Within PBEsol, CaF₂ (P4/mmm) is found to have a formation energy per atom of -3.73 eV atom⁻¹. Experiment gives CaF2 (Fm-3m) a formation enthalpy of -290.3 kcal/mol.